DFT results

Compound & Space group & Functional & Enthalpy of formation [eV/atom] \\
\hline
Tl2NbBr4I2 & I4/mmm & PET-OMat-S (machine-learned potential) & -0.9 \\
Ca$_{2}$LaAuSe$_{4}$ (calcium lanthanum gold selenide) & Cmmm & PET-OMAD-S (machine-learned potential) & -1.5 \\